When the (010) surface of Mg2RhNiSb2 in Ibam (12.4 Å film) is calculated with MACE-MPA-0 (machine-learned potential), the surface energy per unit area is 0.41 J m⁻².
We ran GGA-PBEsol on HfTiPt3 in Cmcm and found that its volume per atom is 16.3 Å^3/atom.
We ran r2SCAN+SOC on a Zr6ZnSb2(10-10) slab in P-62m (13.2 Å thick film) and found that its vacuum work function is 3.67 eV.
We ran PBEsol+DMFT on a sheet of V2Te3 in C2/m (1 layer) and found that its theoretical band gap is 0.00 eV.
We ran r2SCAN meta-GGA on a neutral V vacancy in KV3Sb5 in P6/mmm (27-atom cell, from the pure elements) and found that its E_form is 1.33 eV.
We ran HSE12 on a Fr2Te3(110) slab in Cmc2_1 (20.8 Å thick film) and found that its theoretical band gap is 1.70 eV.
We ran GGA-PBEsol on the (010) surface of Y2CoSi2 in C2/m (8.2 Å film) and found that its surface energy per unit area is 1.84 J m⁻².
When a neutral Mo vacancy (site 2 of 2) in Mo2IrRh in Pmm2 (32-atom cell, from the pure elements) is calculated with GGA-PBEsol, the E_form is 3.26 eV.
We ran DFT-LDA on PtPd4InGe in P4/mmm and found that its near-Fermi-level density of states (DOS, window half-width ≈ 0.4 eV) is 0.473 states/eV per atom.
We ran r2SCAN+SOC on a rock-salt neptunium monotelluride(110) slab (4.3 Å thick film) and found that its total magnetic moment per atom is 2.44 μB per atom.
When an Y4CuZn2Ga(11-20) slab in R-3m (4.9 Å thick film) is calculated with MACE-MPA-0 (machine-learned potential), the surface energy per unit area is 0.95 J m⁻².
When the (001) facet of barium orthogermanate (Ba2GeO4) in I4/mmm (19.4 Å thick film) is calculated with rigid-ion Morse (force field), the surface energy per unit area is 0.64 J m⁻².